DFT results

compound, symmetry, case, method, strain energy E_s [meV atom⁻¹], mean in-plane stress (negative in compression) [GPa]
K2TaNbO6, Imm2, +2% biaxial strain in the (010) plane, MACE-MPA-0 (machine-learned potential), 5.181, 2.794